First-principles data

1. ordered Cd₀.₅Zn₀.₅S (P3m1, no. 156): Stillinger-Weber (force field) volume 22.2 Å³ per atom
2. WN (tungsten nitride) (P6₃mc, no. 186): DFT-PBEsol electronic DOS in a window of about ±0.2 eV centered on the Fermi energy 0.668 states/eV per atom, average Fermi velocity 3.991 10⁵ m/s
3. SrLi₂Si₂ (strontium lithium silicide) (I4/mmm, no. 139): PET-OMat-S (machine-learned potential) Hill-averaged shear modulus G_H 29.95 GPa, polycrystalline Young's modulus (Hill) 69.52 GPa, c11 64.28 GPa, c12 28.97 GPa, c13 15.97 GPa, c33 59.17 GPa
4. BaSrF4 (P4/mmm): mBJ CBM effective mass 1.61 m0
5. ZrO₂ (zirconium oxide) (P4₂/nmc, no. 137), external pressure of 6 GPa: HSE03 theoretical bandgap energy 5.43 eV [experiment: ZrO2 (tetragonal, P42/nmc) at ambient pressure: band gap 5.8 eV]
6. intermetallic Ti₃CuAl₂ (P2/m, no. 10), +4.5% shear, axes [001] and [010]: DFT-PBEsol electronic DOS in a window of about ±0.4 eV centered on the Fermi energy 0.957 states/eV per atom, E_strained − E_unstrained 6.208 meV atom⁻¹, τ 2.918 GPa
7. LaSbTe (P4/nmm), -0.8% biaxial strain in the (110) plane: DFT-PBE E_strained − E_unstrained 1.683 meV atom⁻¹, half-trace of the in-plane stress tensor (compression negative) -1.088 GPa
8. In₅AlP₆ (indium aluminum phosphide) (P4̄m2, no. 115): LAK CBM effective mass 0.13 m0